Calculated properties

With at 0 K, r²SCAN, we obtain for rhombohedral BaTiO₃ a largest clamped electro-optic coefficient of 26.95 pm/V, a highest clamped EO figure of merit n³r of 310.6 pm/V and a best-direction ratio of clamped n³r to the dielectric constant along the field of 11.30 pm/V.
With at 0 K, r²SCAN, we obtain for monoclinic CsNb₂O₅(OH) (Cc, no. 9) a largest clamped electro-optic coefficient of 28.55 pm/V, a n³r^S in the optimum orientation of 241.8 pm/V and a highest ratio of constant-strain n³r to relative permittivity along the field of 8.72 pm/V.
Calculations on orthorhombic K₂PbO₃ (Cmc2₁, no. 36) with at 0 K, r²SCAN+rVV10 yield a largest clamped electro-optic coefficient of 3.25 pm/V, a highest clamped EO figure of merit n³r of 22.3 pm/V and a best-direction ratio of clamped n³r to the dielectric constant along the field of 2.94 pm/V.
Calculations on rhombohedral Na₂Nb₄O₁₁ (R3c, no. 161) with at 0 K, r²SCAN yield a largest clamped electro-optic coefficient of 81.71 pm/V, a highest clamped EO figure of merit n³r of 1047.4 pm/V and a best-direction ratio of clamped n³r to the dielectric constant along the field of 10.24 pm/V.
Calculations on Cd6Ti6TeO20 (P1) with at 0 K, r²SCAN yield a largest clamped electro-optic coefficient of 29.88 pm/V, a highest clamped EO figure of merit n³r of 354.3 pm/V and a best-direction ratio of clamped n³r to the dielectric constant along the field of 10.15 pm/V.
Calculations on SrZn(CN2)2 (I-42d) with at 0 K, PBEsol yield a largest clamped electro-optic coefficient of 1.95 pm/V, a highest clamped EO figure of merit n³r of 15.6 pm/V and a highest ratio of constant-strain n³r to relative permittivity along the field of 1.44 pm/V.
Calculations on Ba2ZnBr3Cl3 (P3) with at 0 K, r²SCAN+rVV10 yield a largest clamped electro-optic coefficient of 1.22 pm/V, a highest clamped EO figure of merit n³r of 8.7 pm/V and a best-direction ratio of clamped n³r to the dielectric constant along the field of 0.75 pm/V.
With at 0 K, r²SCAN, we obtain for rhombohedral NaBiTi₂O₆ (R3, no. 146) a largest clamped electro-optic coefficient of 26.03 pm/V, a highest clamped EO figure of merit n³r of 383.5 pm/V and a best-direction ratio of clamped n³r to the dielectric constant along the field of 12.06 pm/V.
Calculations on monoclinic NaGaTeSe (Cc, no. 9) with at 0 K, r²SCAN yield a largest clamped electro-optic coefficient of 5.01 pm/V, a highest clamped EO figure of merit n³r of 70.4 pm/V and a best-direction ratio of clamped n³r to the dielectric constant along the field of 7.70 pm/V.
Calculations on rhombohedral Cs₃(CO₃)F (R3̄c, no. 167) with at 0 K, the Pockels tensor yield a largest clamped electro-optic coefficient of 0.00 pm/V, a highest ratio of constant-strain n³r to relative permittivity along the field of 0.00 pm/V and a n³r^S in the optimum orientation of 0.0 pm/V.
With at 0 K, r²SCAN+rVV10, we obtain for monoclinic BaI₄ (P2₁, no. 4) a largest clamped electro-optic coefficient of 16.85 pm/V, a highest clamped EO figure of merit n³r of 213.6 pm/V and a best-direction ratio of clamped n³r to the dielectric constant along the field of 19.19 pm/V.
Calculations on monoclinic KSO₂Cl (P2₁, no. 4) with at 0 K, r²SCAN yield a largest clamped electro-optic coefficient of 9.01 pm/V, a highest ratio of constant-strain n³r to relative permittivity along the field of 4.65 pm/V and a n³r^S in the optimum orientation of 33.6 pm/V.
With at 0 K, r²SCAN+rVV10, we obtain for AlTeBr (P63mc) a largest clamped electro-optic coefficient of 2.15 pm/V, a highest clamped EO figure of merit n³r of 21.0 pm/V and a best-direction ratio of clamped n³r to the dielectric constant along the field of 2.81 pm/V.
With at 0 K, r²SCAN, we obtain for orthorhombic CsNbB₂O₆ (Pmn2₁, no. 31) a largest clamped electro-optic coefficient of 2.24 pm/V, a n³r^S in the optimum orientation of 13.8 pm/V and a highest ratio of constant-strain n³r to relative permittivity along the field of 1.30 pm/V.
With at 0 K, r²SCAN+rVV10, we obtain for Ag2HgI4 (P-42m) a largest clamped electro-optic coefficient of 13.06 pm/V, a highest clamped EO figure of merit n³r of 155.0 pm/V and a best-direction ratio of clamped n³r to the dielectric constant along the field of 17.33 pm/V.
Calculations on monoclinic LiTaOF₄ (C2, no. 5) with at 0 K, r²SCAN yield a largest clamped electro-optic coefficient of 56.45 pm/V, a n³r^S in the optimum orientation of 334.9 pm/V and a highest ratio of constant-strain n³r to relative permittivity along the field of 14.66 pm/V.